First-principles data

monoclinic MnV₁₀(100) surface (C2/m), 6.9 Å thick by OFR2 (remark: doubtful: it includes the strain energy of another functional's geometry) → γ_surf 2.99 J m-2
trigonal GeSSe₅Sn₂ (P3m1) by r2SCAN+D3(BJ) → computed largest eigenvalue gap in the neighborhood of the Fermi level 0.257 eV, computed HOMO-LUMO energy gap ΔEHL 0.257 eV
monoclinic In₂N₄ScY(010) surface (P2₁/m), 5.0 Å thick by DFT (r2SCAN) → electron affinity χ 3.11 eV
CoPd3Zr2Si4 (C222) by LDA+SOC → N(E) within ~0.4 eV of EF 0.571 states/eV per atom, highest spin magnetic moment among all atomic sites 0.607 Bohr magnetons, largest orbital moment magnitude on any atom 0.042 Bohr magnetons